Calculated properties

tetragonal CrSn3 [I4/mmm, No. 139] / PET-OMat-S (machine-learned potential) (remark: without LO-TO splitting) / highest phonon wavenumber at q = 0 (without LO–TO splitting) 119 1/cm
tetragonal ordered Hf0.5Ti1.5P [I4mm, No. 107] / HSE06 / lowest zone-centre optic mode frequency (negative when imaginary) 129.6 1/cm
monoclinic Bi3Cd2MnS6 [C2/m, No. 12] / MACE-MPA-0 (machine-learned potential) (remark: not the ground state; without LO-TO splitting) / highest phonon wavenumber at q = 0 (without LO–TO splitting) 322 1/cm
hexagonal CdSe [P63/mmc, No. 194], input structure in space group C2/m / HSE06+D3(BJ) / ΔHf -0.59 eV/atom; vs observed: CdSe (P63mc): formation enthalpy -144.8 kJ/mol
GeBiTe3 [R-3], on the lattice of SiBiTe3 / r2SCAN+D3(BJ) / calculated E_gap 0.70 eV
monoclinic Mg2Pb2S7Zn3 [Cm, No. 8], lattice fixed to that of Mg2Cd2Zn3S7 / GW (G0W0 from r2SCAN) / calculated E_gap 2.90 eV
Rb2Hg3Sn2S8 [P-1] / r²SCAN / ΔHf -0.66 eV/atom
Sc3InGa2Al4Sb10 [C2] / DD-RSH-CAM / calculated E_gap 1.11 eV